{"formula": "PdCu2Cl4", "sg": "No. 2", "case": "NSP calculation", "xc": "HSEsol", "atomic volume [Å3/atom]": 22}
{"formula": "Ga4B6O15", "sg": "No. 146", "xc": "G0W0 with the Bethe-Salpeter equation (from r²SCAN)", "remark": "estimated for the indirect exciton, with the direct one at 7.34 eV", "calculated G0W0+BSE optical gap [eV]": 7.02}